Simulation summary

## Sc4PdIn3 [#123], (110)-oriented surface, d_slab = 4.6 Å
HSE results
remark: doubtful: it includes the strain energy of another functional's geometry
γ_surf: 1.10 J/m²

## In4As3Sb [#1], Ge(Sb), 1-in-4 replacement
r2SCAN+SOC results
remark: doubtful: it includes the strain energy of another functional's geometry
ΔE_sub: 0.96 eV

## Sr2CaI6, Te(I) (next to 2 Ca and 1 Sr) in a sheet, 1-in-18 replacement
HSE results
theoretical largest energy gap near the Fermi level: 2.691 eV
theoretical ε(lowest unoccupied) − ε(highest occupied): 1.693 eV
total magnetization of the cell: 1 μ_B
maximum site-projected spin moment: 0.601 μ_B

## Cs2SnCl4Br2 [#139], Cu(i)^{×}, 36-atom simulation cell
HSE results
theoretical largest energy gap near the Fermi level: 1.805 eV
theoretical ε(lowest unoccupied) − ε(highest occupied): 0.000 eV

## Y3As2Bi [#164], v(Bi)^{×}, 24-atom simulation cell, with respect to the elemental phases
SevenNet-l3i5 (machine-learned potential) results
formation energy E_f: 2.15 eV

## W3VS6Se2 [Imm2], neutral Se-on-W antisite (next to 6 S), 24-atom cell
HSE06+D3(BJ) results
density of states within about 0.4 eV of the Fermi energy: 0.141 states/eV per atom

## Ca5CoO6 [#12]
HSE results
theoretical largest energy gap near the Fermi level: 4.249 eV
theoretical ε(lowest unoccupied) − ε(highest occupied): 4.249 eV
maximum site-projected spin moment: 2.737 μ_B

## InBP2 [R3m]
HSE results
density of states within about 0.4 eV of the Fermi energy: 0.023 states/eV per atom